transition-state theory on HSE06-D3(BJ)//r2SCAN+rVV10 run on Si(100)-(2×1), with one H on each dimer atom, etch step (*Si)2(*SiH)SiH + CF2(g) → (*Si)2SiH-CF2-*SiH (CF2 inserting into the Si-Si dimer bond), 1.18 nm² cell (remark: r2SCAN+rVV10 missed its lab check on barriers) finished: log10 of the rate of crossing the barrier in s⁻¹ (from the gas at 1 Torr, per free site, 25 °C) = -7.1, log10 of the rate of crossing the barrier in s⁻¹ (from the gas at 1 Torr, per free site, 250 °C) = -3.5, log10 of the rate of crossing the barrier in s⁻¹ (from the gas at 1 Torr, per free site, 600 °C) = -1.4, log10 of the rate constant of crossing the barrier in s⁻¹ (from the adsorbed state, 25 °C) = 1.1
transition-state theory on rev-vdW-DF2//r2SCAN+rVV10 run on α-cristobalite SiO2(101) with 4.9 single silanols per nm², etch step (*O)2SiF2 + H2(g) → (*O)SiHF2 + *OH (H2 breaking the Si-O back bond; once the site has reacted with 1 HF), 1.63 nm² cell (remark: r2SCAN+rVV10 missed its lab check on barriers) finished: log10 of the rate of crossing the barrier in s⁻¹ (from the gas at 1 Torr, per free site, 25 °C) = -34.8, log10 of the rate of crossing the barrier in s⁻¹ (from the gas at 1 Torr, per free site, 250 °C) = -18.5, log10 of the rate of crossing the barrier in s⁻¹ (from the gas at 1 Torr, per free site, 600 °C) = -9.9